We ran r2SCAN on trigonal K$_3$ErSb$_2$O$_6$ (P$\bar{3}$m1, #164) and found that its atomic volume is 18 A^3/atom. When Sr2Ca2Ni3C5 (C2/m) is calculated with r2SCAN, the main component V$_{zz}$ of the EFG tensor at Sr is -10.8 ×10²¹ V/m², the η$_Q$(Sr) is 0.36, the Sr quadrupolar coupling magnitude is 79.5 MHz, the highest zero-field quadrupole resonance frequency of the Sr nuclei is 13.1 MHz, the main component V$_{zz}$ of the EFG tensor at Ca is 2.90 ×10²¹ V/m² and the η$_Q$(Ca) is 0.36. When tetragonal Sr$_2$Pd$_4$In$_3$Sb (P$\bar{4}$m2, #115) is calculated with r2SCAN, the N(E$_F$) with SOC is 0.37 per eV per atom. When trigonal HgVSbCl$_6$ (P312, #149) is calculated with r²SCAN+U+rVV10, the magnitude of the V spin magnetic moment with spin-orbit coupling is 1.79 μB and the total spin moment M$_{spin}$ with spin–orbit coupling (SOC) is 2.00 μB per formula unit. When tetragonal V$_2$CoPd (P4/mmm, #123) is calculated with r2SCAN, the reflectance at a wavelength of 450 nm is 59 %, the reflectance at a wavelength of 550 nm is 60 %, the reflectance at a wavelength of 633 nm is 61 % and the reflectance at a wavelength of 650 nm is 61 %. When rhombohedral Tl$_3$Sc$_3$PaS$_8$ (R$\bar{3}$m, #166) is calculated with r²SCAN+rVV10, the distance between the nearest scandium and sulfur atoms is 2.60 Å, the distance between the nearest protactinium and sulfur atoms is 2.71 Å and the distance between the nearest thallium and sulfur atoms is 3.20 Å. When orthorhombic Ca$_{12}$MgCu$_5$ (Immm, #71) is calculated with r2SCAN, the ⟨q$_{Bader}$⟩(Ca) is 1.07 e, the ⟨q$_{Bader}$⟩(Mg) is -2.45 e and the ⟨q$_{Bader}$⟩(Cu) is -1.97 e. When triclinic IrPtGe$_6$S$_2$ (P$\bar{1}$, #2) is calculated with r2SCAN, the imaginary part of the interband dielectric function at 3 eV is 16 and the imaginary part of the interband dielectric function at 5 eV is 12. We ran r²SCAN+rVV10 on monoclinic TlYP$_2$Se$_6$ (P2$_1$, #4) and found that its hole effective mass along a is 0.62 m0, its effective mass of holes in the b direction is 1.4 m0 and its hole eff. mass (c direction) is 2.7 m0. We ran r2SCAN on tetragonal Y$_2$MgSnC (P4/mmm, #123) and found that its imaginary part of the interband dielectric function at 0.5 eV is 17, its imaginary part of the interband dielectric function at 0.75 eV is 17, its imaginary part of the interband dielectric function at 1 eV is 16, its imaginary part of the interband dielectric function at 1.25 eV is 16, its imaginary part of the interband dielectric function at 1.5 eV is 14 and its imaginary part of the interband dielectric function at 2 eV is 16. We ran r2SCAN on orthorhombic Ra$_3$Al$_2$Ge$_2$ (Immm, #71) and found that its atomic volume is 34 A^3/atom. We ran r2SCAN on orthorhombic YCoGe$_2$ (Cmcm, #63) and found that its Re(ε) at 633 nm is 2.9 and its ε″(633 nm) is 12. When monoclinic ordered BiIn$_{2.25}$Ga$_{0.75}$S$_6$ (Pm, #6) is calculated with r²SCAN+rVV10 shifted to the HSE06 gap, the long-wavelength refractive index is 2.70, the ε$_{inf}$ is 7.31, the real refractive index (589 nm) is 2.93, the zero-frequency electronic birefringence Δn(0) is 0.079, the birefringence at 589 nm is 0.096 and the E$_{onset}$ (direct absorption, α = 1/μm) is 2.97 eV. We ran r²SCAN+rVV10 on tetragonal LaInAs (P4/nmm, #129) and found that its absorption cross section per unit volume of a small sphere in water from 400 to 700 nm is 16 μm²/μm³ and its absorption cross section per unit volume of a small sphere in water from 700 to 1350 nm is 13 μm²/μm³. When tetragonal RuIr$_6$Zn (P4/mmm, #123) is calculated with r2SCAN, the orbital-resolved DOS at E$_F$ for Ru 4d (eV⁻¹ per Ru atom) is 0.79, the orbital-resolved DOS at E$_F$ for Ir 5d (eV⁻¹ per Ir atom) is 0.74 and the orbital-resolved DOS at E$_F$ for Zn 3d (eV⁻¹ per Zn atom) is 0.029. We ran r²SCAN+rVV10 shifted to the HSE06 gap on C2H4N8O2Rb2 (P21/c) and found that its long-wavelength refractive index is 1.66, its ε$_{inf}$ is 2.77, its real refractive index (589 nm) is 1.69, its zero-frequency electronic birefringence Δn(0) is 0.170, its birefringence at 589 nm is 0.178 and its ν$_d$ is 37. When tetragonal CaNiGe$_2$Si (I4mm, #107) is calculated with HSE06, the calculated band-gap energy is 0.0 eV. We ran r2SCAN on monoclinic Ti$_2$NiPd (Pm, #6) and found that its net magnetic moment μ is 0.0 μB/atom. We ran r2SCAN on tetragonal ZrVAg (P4/nmm, #129) and found that its formation energy per atom is 0.0 eV atom⁻¹. We ran r2SCAN on tetragonal YZrAs$_2$ (P4/mmm, #123) and found that its bare conduction-electron plasma energy E$_p$ is 4.81 eV, its lowest of the three principal unscreened plasma energies is 4.67 eV, its energy of the lowest-lying plasmon is 17.35 eV, its solar absorptivity of the opaque material is 55 %, its light transmittance τ$_v$ of a 10 nm layer is 43 % and its spectral width of the hyperbolic regime is 0.00 eV. We ran r2SCAN on cubic YScNiRu (F$\bar{4}$3m, #216) and found that its Ru 4d orbital occupancy per atom is 7.6 and its occupied Ru 4d band center relative to the Fermi level is -1.93 eV. When tetragonal La$_2$PdCuAs$_2$O$_2$ (P$\bar{4}$m2, #115) is calculated with r2SCAN, the G-modulus is 38.4 GPa, the modulus of elasticity is 101 GPa, the Poisson's ratio (μ) is 0.31, the mass per unit volume is 7.12 g/cc, the inverse volume compressibility is 85.3 GPa and the universal anisotropy index A^U is 0.52. When orthorhombic Sc$_4$GeSiN (Cmcm, #63) is calculated with r2SCAN, the saturation magnetisation μ_0M_s is 0.064 T and the spin polarization at the Fermi level is 50 %. We ran r²SCAN+U on Ba3Pu2O7 (C2/m) and found that its Ba 5p orbital occupancy per atom is 5.9, its centroid of the occupied Ba 5p PDOS (E$_{VBM}$ = 0) is -12.43 eV, its Pu 6d orbital occupancy per atom is 1.5, its centroid of the occupied Pu 6d PDOS (E$_{VBM}$ = 0) is -3.64 eV, its Pu 5f orbital occupancy per atom is 4.9 and its centroid of the occupied Pu 5f PDOS (E$_{VBM}$ = 0) is -1.16 eV. When tetragonal W$_4$Mo$_5$ (I4/mmm, #139) is calculated with r2SCAN, the calculated band gap including spin-orbit coupling is 0.00 eV. We ran r2SCAN on monoclinic Ca$_2$UHfN$_4$ (P2/m, #10) and found that its N 2p orbital occupancy per atom is 4.2 and its occupied N 2p band center relative to the Fermi level is -3.82 eV. When tetragonal Hf$_2$ZrRu$_3$ (P4/mmm, #123) is calculated with r2SCAN, the atomic volume is 17 A^3/atom. We ran r2SCAN on monoclinic V$_2$Ni$_8$As (C2/m, #12) and found that its unscreened plasma frequency is 2.06 eV, its r.m.s. Fermi speed is 1.42 ×10⁵ m/s, its product of resistivity and mean free path is 18.7 ×10⁻¹⁶ Ω m², its minimum unscreened plasma frequency is 1.74 eV, its highest plasma frequency ω$_p$ in any direction is 2.29 eV and its resistivity scaling figure of merit ρλ for the best axis is 15.1 ×10⁻¹⁶ Ω m². When monoclinic Ce$_2$Rh$_2$Ga (C2/c, #15) is calculated with r2SCAN, the ⟨q$_{Bader}$⟩(Ce) is 1.31 e, the ⟨q$_{Bader}$⟩(Rh) is -1.16 e and the ⟨q$_{Bader}$⟩(Ga) is -0.29 e. When tetragonal MgTiNb (P4/nmm, #129) is calculated with r2SCAN, the Ti 3d orbital occupancy per atom is 2.9, the occupied Ti 3d band center relative to the Fermi level is -1.20 eV, the Nb 4d orbital occupancy per atom is 4.4 and the occupied Nb 4d band center relative to the Fermi level is -1.68 eV. We ran r²SCAN+rVV10 on monoclinic Rb$_2$Ac$_2$PaSe$_6$ (C2/m, #12) and found that its saturation magnetisation μ_0M_s is 0.028 T. We ran r2SCAN on tetragonal CaMn$_2$Si$_2$C (P4/mmm, #123) and found that its unscreened plasma frequency is 2.60 eV, its r.m.s. Fermi speed is 2.93 ×10⁵ m/s, its product of resistivity and mean free path is 23.9 ×10⁻¹⁶ Ω m², its minimum unscreened plasma frequency is 1.56 eV, its highest plasma frequency ω$_p$ in any direction is 2.99 eV and its resistivity scaling figure of merit ρλ for the best axis is 18.6 ×10⁻¹⁶ Ω m².